3-atom Rh nucleus on a substrate-free MoS2 monolayer with one S vacancy for every 16 top S sites, lowest-energy isomer identified, without surface reaction; r2SCAN+rVV10 (remark: this method missed its lab check); formation energy per atom with respect to bulk metal 1.51 eV; per-atom atomisation energy of the adsorbed cluster into gas-phase atoms, leaving the clean slab 4.27 eV
6-atom Pd cluster on TiN(111) capped by 1 ML NH occupying the N sites of the following layer, lowest-energy isomer identified, without surface reaction; r2SCAN+rVV10 (remark: this method missed its lab check; this method wrongly makes the bulk metal magnetic; an idealized termination); formation energy per atom with respect to bulk metal 1.81 eV
a 2-atom Rh cluster on α-cristobalite SiO2(101) with 4.9 Si-CH3 per nm², lowest form found, unreacted with the surface; rev-vdW-DF2 (remark: the same calculation in r2SCAN+rVV10 missed its lab check; rests on an intact structure that is metastable against reacting with the surface); formation energy per atom with respect to bulk metal 3.96 eV; per-atom atomisation energy of the adsorbed cluster into gas-phase atoms, leaving the clean slab 2.15 eV
Mo_4 on clean monoclinic HfO2(-111), lowest-energy isomer identified, without surface reaction; rev-vdW-DF2 (remark: the same calculation in r2SCAN+rVV10 missed its lab check); formation energy per atom with respect to bulk metal 2.51 eV; per-atom atomisation energy of the adsorbed cluster into gas-phase atoms, leaving the clean slab 4.25 eV; fragmentation energy into adsorbed clusters of 2 and 2 atoms 2.77 eV
Rh_3 cluster on NH2/H-terminated Si(100)-(2×1) (one NH2 and one H per dimer, all NH2 on the same side of the dimer row), lowest-energy isomer located, incl. any surface reaction; rev-vdW-DF2 (remark: the same calculation in r2SCAN+rVV10 missed its lab check; may include a change of the surface itself; an atom lies within the surface; it reacts with the surface, and a lower structure may well be missing); formation energy per atom with respect to bulk metal 0.35 eV; per-atom atomisation energy of the adsorbed cluster into gas-phase atoms, leaving the clean slab 5.76 eV
a 6-atom W cluster on monolayer WSe2, lowest form found, unreacted with the surface; rev-vdW-DF2 (remark: the same calculation in r2SCAN+rVV10 missed its lab check); formation energy per atom with respect to bulk metal 3.27 eV; per-atom atomisation energy of the adsorbed cluster into gas-phase atoms, leaving the clean slab 5.46 eV; fragmentation energy into adsorbed clusters of 3 and 3 atoms 7.04 eV
a 3-atom Pd cluster on bare WC(0001), ending in W, lowest form found, unreacted with the surface; RPBE (remark: the same calculation in r2SCAN+rVV10 missed its lab check; this method wrongly makes the bulk metal magnetic); formation energy per atom with respect to bulk metal -0.71 eV
a 5-atom W cluster on monolayer MoTe2, lowest form found, unreacted with the surface; r2SCAN+rVV10 (remark: this method missed its lab check); formation energy per atom with respect to bulk metal 3.69 eV; per-atom atomisation energy of the adsorbed cluster into gas-phase atoms, leaving the clean slab 4.67 eV